Computed values

- Y4GeSe3 (Cmmm): r²SCAN interband ε2 (0.5 eV) 11, interband ε2 (0.75 eV) 6.1, interband ε2 (1 eV) 3.0, interband ε2 (1.25 eV) 2.6, interband ε2 (1.5 eV) 2.6, interband ε2 (2 eV) 5.2
- La5SnSe4 (No. 87): r2SCAN+rVV10 interband ε2 (0.5 eV) 20, interband ε2 (0.75 eV) 6.1, interband ε2 (1 eV) 2.8, interband ε2 (1.25 eV) 2.5, interband ε2 (1.5 eV) 5.2, interband ε2 (2 eV) 6.6
- Pt3Cu3Ga2 (No. 47): r²SCAN interband ε2 (0.5 eV) 55, interband ε2 (0.75 eV) 65, interband ε2 (1 eV) 43, interband ε2 (1.25 eV) 34, interband ε2 (1.5 eV) 27, interband ε2 (2 eV) 20
- Y3Ni2Si4 (No. 12): r²SCAN interband ε2 (0.5 eV) 51, interband ε2 (0.75 eV) 31, interband ε2 (1 eV) 21, interband ε2 (1.25 eV) 22, interband ε2 (1.5 eV) 18, interband ε2 (2 eV) 16
- FeCo3 (No. 129): r²SCAN interband ε2 (0.5 eV) 71, interband ε2 (0.75 eV) 27, interband ε2 (1 eV) 17, interband ε2 (1.25 eV) 9.7, interband ε2 (1.5 eV) 11, interband ε2 (2 eV) 14
- Ca3Pt4Cd8 (Fm-3m): r²SCAN interband ε2 (3 eV) 8.2, interband ε2 (5 eV) 4.3
- Ti4MoBi (No. 12): r²SCAN interband ε2 (0.5 eV) 50, interband ε2 (0.75 eV) 49, interband ε2 (1 eV) 45, interband ε2 (1.25 eV) 39, interband ε2 (1.5 eV) 32, interband ε2 (2 eV) 25
- Sr2Pt3CuGe4 (No. 115): r²SCAN interband ε2 (3 eV) 6.9, interband ε2 (5 eV) 6.2
- Ca3Ga4Ge4 (No. 71): r²SCAN interband ε2 (0.5 eV) 62, interband ε2 (0.75 eV) 44, interband ε2 (1 eV) 44, interband ε2 (1.25 eV) 38, interband ε2 (1.5 eV) 34, interband ε2 (2 eV) 28
- BaPt5Sn2 (No. 71): r²SCAN interband ε2 (3 eV) 8.6, interband ε2 (5 eV) 6.3
- Sc2Ti3TaN6 (No. 12): r²SCAN interband ε2 (3 eV) 2.2, interband ε2 (5 eV) 6.6
- Ga3Bi (P63/mmc): r²SCAN interband ε2 (0.5 eV) 127, interband ε2 (0.75 eV) 98, interband ε2 (1 eV) 76, interband ε2 (1.25 eV) 70, interband ε2 (1.5 eV) 39, interband ε2 (2 eV) 30
- Cs2Y2Bi2S (No. 139): r2SCAN+rVV10 interband ε2 (0.5 eV) 1.7, interband ε2 (0.75 eV) 2.9, interband ε2 (1 eV) 2.8, interband ε2 (1.25 eV) 3.0, interband ε2 (1.5 eV) 5.9, interband ε2 (2 eV) 6.8
- Hf3NbRh2 (No. 123): r²SCAN interband ε2 (3 eV) 12, interband ε2 (5 eV) 13
- SrCrC (No. 129): r2SCAN+rVV10 interband ε2 (3 eV) 5.7, interband ε2 (5 eV) 5.0
- CrRhPt2 (No. 139): r²SCAN interband ε2 (0.5 eV) 116, interband ε2 (0.75 eV) 78, interband ε2 (1 eV) 58, interband ε2 (1.25 eV) 51, interband ε2 (1.5 eV) 41, interband ε2 (2 eV) 25
- Ca2IrPtZn (No. 44): r²SCAN interband ε2 (3 eV) 10, interband ε2 (5 eV) 5.4
- Th3CmO8 (No. 166): r²SCAN interband ε2 (3 eV) 0.67, interband ε2 (5 eV) 0.82
- Hf2PdSi2 (No. 127): r²SCAN interband ε2 (3 eV) 16, interband ε2 (5 eV) 9.7
- Ta3Nb2Al (Cmmm): r²SCAN interband ε2 (3 eV) 15, interband ε2 (5 eV) 14
- HoNiSi2 (No. 63): r²SCAN interband ε2 (0.5 eV) 43, interband ε2 (0.75 eV) 23, interband ε2 (1 eV) 17, interband ε2 (1.25 eV) 15, interband ε2 (1.5 eV) 17, interband ε2 (2 eV) 18
- Sr2LaZn2 (P4/mbm): r²SCAN interband ε2 (0.5 eV) 63, interband ε2 (0.75 eV) 34, interband ε2 (1 eV) 28, interband ε2 (1.25 eV) 26, interband ε2 (1.5 eV) 18, interband ε2 (2 eV) 15
- Zr2Pd4In3 (No. 164): r²SCAN interband ε2 (3 eV) 16, interband ε2 (5 eV) 9.6
- Ba3Zn2Ga3 (C2/m): r²SCAN interband ε2 (0.5 eV) 69, interband ε2 (0.75 eV) 39, interband ε2 (1 eV) 27, interband ε2 (1.25 eV) 25, interband ε2 (1.5 eV) 21, interband ε2 (2 eV) 12
- Y3Mg3Pt2Al (No. 189): r²SCAN interband ε2 (0.5 eV) 88, interband ε2 (0.75 eV) 43, interband ε2 (1 eV) 31, interband ε2 (1.25 eV) 25, interband ε2 (1.5 eV) 26, interband ε2 (2 eV) 17
- Cu2As2Se5 (No. 12): r2SCAN+rVV10 interband ε2 (3 eV) 7.4, interband ε2 (5 eV) 7.5
- VCrMnAl (F-43m): r²SCAN interband ε2 (3 eV) 18, interband ε2 (5 eV) 8.4
- ordered LaGe0.5Si0.5 (No. 36): r²SCAN interband ε2 (3 eV) 15, interband ε2 (5 eV) 8.8
- Pd7AgSe2 (No. 139): r²SCAN interband ε2 (0.5 eV) 100, interband ε2 (0.75 eV) 58, interband ε2 (1 eV) 30, interband ε2 (1.25 eV) 27, interband ε2 (1.5 eV) 24, interband ε2 (2 eV) 21
- ZrNiZn11 (No. 12): r²SCAN interband ε2 (3 eV) 25, interband ε2 (5 eV) 7.8
- Ca4PtIn (No. 15): r²SCAN interband ε2 (3 eV) 3.4, interband ε2 (5 eV) 4.1
- Sr3Pd7Si2 (No. 166): r²SCAN interband ε2 (3 eV) 8.6, interband ε2 (5 eV) 4.8